Computed values

crystal & symmetry & system & lab value & method & remark & result \\
\hline
YTaO₄ & Cmc2₁, orthorhombic & - & YTaO4 (phase not stated): density 7.5 g/cm³ (Nb-activated phosphor) & r2SCAN & - & D_calc 7.025 g/cc; average nearest-neighbour interatomic distance 1.999 Å; unit-cell parameter a 3.853 Å; unit-cell edge length b 15.13 Å; lattice constant c 5.414 Å; mean distance d_avg of the 6 nearest atoms from the Y site 2.364 Å \\
Pb₂AlNbO₆ & Fm3̄m, cubic & -1.2% uniaxial strain along [110] & - & HSE06 & - & D_calc 8.779 g/cc; average nearest-neighbour interatomic distance 2.092 Å; d_min(Al–first shell) 1.917 Å; maximum first-shell Al–neighbour separation r_max 1.946 Å; mean lateral strain ε_lat 0.332 % \\
Mn₃FePt₄ & P4/mmm, tetragonal & - & - & PBEsol & not the ground state & D_calc 14.74 g/cc; average nearest-neighbour interatomic distance 2.666 Å; unit-cell parameter a 2.807 Å; lattice constant c 14.32 Å; mean first-shell distance at the Pt site 2.777 Å \\
CrSeSO₈ & Cm, monoclinic & - & - & rev-vdW-DF2 & - & D_calc 3.294 g/cc; average nearest-neighbour interatomic distance 1.613 Å; unit-cell parameter a 8.877 Å; unit-cell edge length b 7.212 Å; lattice constant c 4.627 Å; cell angle beta (conventional cell) 97.89 ° \\
CoNi₅Te₈ & F4̄3m, cubic & - & - & r2SCAN & - & D_calc 7.601 g/cc; average nearest-neighbour interatomic distance 2.475 Å; unit-cell parameter a 10.63 Å; mean distance d_avg of the 4 nearest atoms from the Te site 2.545 Å \\
Ag7Cd & Fmmm & - & - & r2SCAN & - & D_calc 10.23 g/cc; average nearest-neighbour interatomic distance 2.897 Å; unit-cell parameter a 5.795 Å; unit-cell edge length b 8.317 Å; lattice constant c 11.68 Å; mean distance d_avg of the 12 nearest atoms from the Cd site 2.926 Å \\
AlB₂Sb₃ & P6₃mc, hexagonal & - & - & r2SCAN & - & D_calc 5.286 g/cc; average nearest-neighbour interatomic distance 2.351 Å; unit-cell parameter a 3.890 Å; lattice constant c 19.84 Å; mean first-shell distance at the Sb site 2.346 Å \\
Hf₂FeCo₂ & Immm, orthorhombic & - & - & PBEsol & - & D_calc 12.18 g/cc; average nearest-neighbour interatomic distance 2.437 Å; unit-cell parameter a 3.740 Å; unit-cell edge length b 5.020 Å; lattice constant c 7.710 Å; mean distance d_avg of the 15 nearest atoms from the Hf site 2.930 Å \\